Calculated properties

Task: estimate the revPBE result for HgBiO₂ in P4mm, no. 99 (at 8 GPa).
Answer: calculated band gap 0.00 eV